Simulation summary

| Compound | Symmetry | Case | Functional | Result |
|---|---|---|---|---|
| Y2Ni2AlGa3 | No. 8 | - | HSE06 | computed Eg 0.00 eV |
| hP12-WB2 | P63/mmc | Mn substituting for W, 1 in 16 | r2SCAN | density of states N(E) averaged over approximately EF ± 0.4 eV 0.265 states/eV per atom |